Computed values

crystal	symmetry	theory	result
monoclinic K2CuPt2O6	C2/m, No. 12	hybrid DFT (HSE06)	largest magnitude of the magnetisation integrated over one Cu-centred atomic sphere 0.76 μB
monoclinic Rb5Au4	P2_1/c, No. 14	DFT (r2SCAN)	Fermi-level DOS projected onto Au 5d orbitals (per eV per Au atom) 0.015
CsSrCrO4	P21/m	r2SCAN+U	paramagnetic Curie–Weiss temperature 2.1 K
tetragonal La2Pd4Sn3Bi	P-4m2, No. 115	DFT (r2SCAN)	Pd–Sn nearest-neighbor distance 2.61 angstrom; Pd–Bi nearest-neighbor distance 2.75 angstrom; La–Pd nearest-neighbor distance 3.45 angstrom
(C4H4N2)(C4H4O4)	P-1	r2SCAN+rVV10	average Bader volume of C 8.6 Å³; average Bader volume of H 4.5 Å³; average Bader volume of O 17.2 Å³; average Bader volume of N 14.0 Å³
rhombohedral Ti3MnCo4	R-3m, No. 166	DFT (r2SCAN)	ε2 at 3 eV excluding the intraband (Drude) term 29; ε2 at 5 eV excluding the intraband (Drude) term 8.8
trigonal RbLiNbF6	P-31c, No. 163	DFT (r2SCAN)	electron effective mass 47.00 m₀
rhombohedral SrSe	R3m, No. 160	r2SCAN+rVV10	energy separation between the two highest valence bands 0.18 eV
hexagonal TmCuAl	P-62m, No. 189	DFT (r2SCAN)	average QTAIM charge of Tm 1.48 e; average QTAIM charge of Cu -1.89 e; average QTAIM charge of Al 0.41 e
tetragonal TaAu2Zn	P4/mmm, No. 123	DFT (r2SCAN)	Ta 5d electron count per atom (filled states) 4.1; centre of gravity of the occupied Ta 5d states with respect to the Fermi energy -2.51 eV; Au 5d electron count per atom (filled states) 9.6; centre of gravity of the occupied Au 5d states with respect to the Fermi energy -5.35 eV; Zn 3d electron count per atom (filled states) 10; centre of gravity of the occupied Zn 3d states with respect to the Fermi energy -7.82 eV
tetragonal Mg4AuBi	P4/mmm, No. 123	DFT (r2SCAN)	average QTAIM charge of Mg 1.48 e; average QTAIM charge of Au -3.52 e; average QTAIM charge of Bi -2.41 e
orthorhombic Ti3SnH2	Ama2, No. 40	DFT (r2SCAN)	tin site moment -0.03 μB
tetragonal Ca4La2Sb3O2	I4/mmm, No. 139	r2SCAN+rVV10	computed band-gap energy (incl. SOC) 0.00 eV
orthorhombic Nb6RhPt5	Immm, No. 71	DFT (r2SCAN)	stiffness coefficient c44 153 GPa; stiffness coefficient c55 180 GPa; stiffness coefficient c66 154 GPa
rhombohedral KPtO3	R-3, No. 148	DFT (r2SCAN)	mean atomic volume 14.8 A^3/atom
SrZn2Al4	Cmmm	DFT (r2SCAN)	L* (CIELAB colour) 87; CIELAB red-green coordinate a* 0.00; color parameter b* -1; C*ab 1